{"compound": "Co3 O6 Y1", "space_group": "C2/m, monoclinic", "system": "Y vacancy, in equilibrium with the phases into which the crystal would decompose", "method": "r2SCAN with HSE06 band edges", "E_f(q = -3, EF = E_VBM) [eV]": 8.82}
{"compound": "C6H3B3F9K3", "space_group": "P-1, triclinic", "system": "(0 1 0) surface plane, F-terminated, with KHF beneath", "method": "r2SCAN+rVV10", "E_surf [J/m2]": 0.25}
{"compound": "ZrSiO4", "space_group": "I41/amd", "system": "La on Zr's site", "method": "HSE", "remark": "shallow levels aren't counted", "highest stable charge state [e]": 1, "most negative stable charge state [e]": -1}
{"compound": "Ba1 F6 Se1", "space_group": "R-3m, rhombohedral", "system": "(01-12) surface plane, F-terminated, with 2 F beneath", "method": "r²SCAN", "calculated forbidden gap width at the crystal surface [eV]": 4.32}
{"compound": "Si1 Ta1", "space_group": "Immm, orthorhombic", "system": "(1 0 1) surface plane, Ta-terminated, with 2 Si beneath", "method": "r²SCAN", "E_surf [J/m2]": 2.87}
{"compound": "Ag1 Ti1 Zr2", "space_group": "P4/mmm, tetragonal", "system": "(1 0 0) surface plane, terminated by 2 Zr, with TiAg beneath and, on the other side, TiAg-terminated, with 2 Zr beneath", "method": "r²SCAN", "surface energy γ̄ (mean of top and bottom surfaces) [J/m2]": 1.80, "azimuthally averaged mean surface stress (tensile > 0) [N/m]": 2.1}
{"compound": "BaFe2IrO6(O2)", "space_group": "P-1", "system": "(1-10) surface, ending in O over O", "method": "r²SCAN", "azimuthally averaged tensile surface stress [N/m]": 0.6}
{"compound": "zinc-blende gallium arsenide", "system": "B–Si complex (B(Ga)–Si(As))", "method": "HSE", "remark": "B_Ga–Si_As(-1) can rearrange into a lower defect", "pairing energy (isolated defects minus complex) for B(Ga)^0 + Si(As)^-1 -> (B(Ga)-Si(As))^-1 [eV]": 0.28}
{"compound": "ordered CuAlTe1.5Se0.5", "space_group": "C2, monoclinic", "system": "N incorporated on the Te sublattice, site 4c at 0.25 0.74 0.76", "method": "DD-RSH-CAM", "ε(0/-1) − Ev [eV]": 0.06, "Ec − ε(0/-1) [eV]": 2.42}
{"compound": "Hf2TiS6", "space_group": "C2/m", "method": "HSE", "calculated 1L band gap [eV]": 1.46}
{"compound": "O3 Sc1 Ti1", "space_group": "R-3, rhombohedral", "system": "(0001) surface plane, Sc-terminated, with 3 O beneath", "method": "r2SCAN+U", "calculated forbidden gap width at the crystal surface [eV]": 0.43}
{"compound": "melilite-type Ba2MgGe2O7", "system": "Al incorporated on the Mg sublattice, in the growth that favours it most", "method": "r2SCAN with HSE06 band edges", "E_f(q = +1, EF = E_VBM) [eV]": -3.75, "E_f(q = -1, EF = E_VBM) [eV]": 5.77}